| compound | system | theory | remark | back bonds broken per computational cell |
|---|---|---|---|---|
| restructured C54 TiSi2(001) with 5.1 F nm⁻² adsorbed on the initially bare surface | cell area 1.57 nm² | r2SCAN+rVV10 | a rebuilt layer, which a real surface needn't reach | 15 |
| restructured clean m-ZrO2(001) after substituting 2 F for each of 8.4 O atoms per nm² | cell area 1.07 nm² | r2SCAN+rVV10 | a rebuilt layer, which a real surface needn't reach | 1 |
| initially bare Rh(100), after adsorbing 10.5 F per nm² | 1.15 nm² cell | r2SCAN+rVV10 | its electronic state is in doubt | 0 |
| I adsorbed on clean ZrN(100), coverage 2.4 nm⁻² | cell area 0.84 nm² | r2SCAN+rVV10 | - | 0 |
| Ge(100)-(2×1), with one H on each dimer atom, after adsorbing 0.8 O per nm² | 1.28 nm² cell | r2SCAN+rVV10 | - | 0 |
| H-terminated 4H-SiC(000-1) (one H per top C) with 6.1 H per nm² replaced by Cl | cell area 0.98 nm² | r2SCAN+rVV10 | on the hexagonally stacked one of this polytype's two terraces | 0 |
| initially bare Ir(100), after adsorbing 27.2 O per nm² | 1.18 nm² cell | r2SCAN+rVV10 | a rebuilt layer, which a real surface needn't reach | 68 |
| initially bare W(110), after adsorbing 4.7 Br per nm² | 0.85 nm² cell | r2SCAN+rVV10 | - | 0 |
| initially bare α-MoO3(010), after replacing 7.0 O per nm² by S | cell area 1.29 nm² | r2SCAN+rVV10 | the slab may be too thin | 0 |
| β-Si3N4(10-10) with 4.5 NH2 and 4.5 NH per nm², after adsorbing 6.0 HCl per nm² | 1.32 nm² cell | r2SCAN+rVV10 | - | 0 |
| GaAs(110) slab with 4.4 HBr per nm² adsorbed on its originally bare surface | cell area 1.35 nm² | r2SCAN+rVV10 | - | 0 |
| Cl adsorbed on clean In0.5Ga0.5As(110), coverage 4.1 nm⁻² | cell area 1.46 nm² | r2SCAN+rVV10 | a rebuilt layer, which a real surface needn't reach; the alloy is an ordered stand-in | 4 |
| pristine rutile GeO2(110) after substitution of 2 Cl for each of 3.7 O/nm² | cell area 1.07 nm² | r2SCAN+rVV10 | sensitive to the slab's thickness | 0 |
| hydroxylated rutile SnO2(110) bearing 4.7 terminal and 4.7 bridging OH nm⁻², in which Br has replaced 7.0 OH nm⁻² | cell area 1.29 nm² | r2SCAN+rVV10 | sensitive to the slab's thickness | 0 |
| Cl/Au(100) with 11.9 Cl atoms nm⁻² adsorbed on the originally clean surface | cell area 1.34 nm² | r2SCAN+rVV10 | a rebuilt layer, which a real surface needn't reach | 28 |
| α-Al2O3(1-102) (initially bare) after replacement of 0.8 O/nm² with 2 Cl per O | cell area 1.22 nm² | r2SCAN+rVV10 | - | 0 |
| initially clean monoclinic WO3(001) with 5.5 O per nm² each replaced by 2 Br | cell area 1.08 nm² | r2SCAN+rVV10 | a rebuilt layer, which a real surface needn't reach | 8 |
| (100) surface of Si0.5Ge0.5, reconstructed p(2×2) with buckled dimers and initially bare, after adsorbing 8.2 Cl per square nanometre | cell area 1.23 nm² | r2SCAN+rVV10 | a rebuilt layer, which a real surface needn't reach; one random arrangement of the alloy | 13 |
| diamond(111), with one H on each top C atom, after adsorbing 13.7 H per nm² | 0.88 nm² cell | r2SCAN+rVV10 | a rebuilt layer, which a real surface needn't reach | 34 |
| GaN(10-10) with one NH2 on each top Ga and one H on each top N, after adsorption of 1.0 HF per nm² | cell area 0.99 nm² | r2SCAN+rVV10 | - | 0 |
| Cl/Co(0001) with 9.5 Cl atoms nm⁻² adsorbed on the originally clean surface | cell area 0.63 nm² | r2SCAN+rVV10 | - | 0 |
| I/Ru(10-10) with 2.2 I atoms nm⁻² adsorbed on the originally clean surface | cell area 0.92 nm² | r2SCAN+rVV10 | r2SCAN+rVV10's magnetism here may be an artefact | 0 |